Calculations on Hg–S in Ga31In5N36 with VASP (PBE+U) yield an Eb (hole capture) of 0.00588 eV, an EPL of 1.90 eV and a radiative electron-capture coefficient Cn of 1.74 10⁻¹³ cm³/s. Calculations on the calcium–oxygen complex in Al16Ga18In2N36 with HSE06 configuration-coordinate curves (equal parabolas), with PBE+U band edges corrected to HSE06 yield an Eb (hole capture) of 0.00920 eV.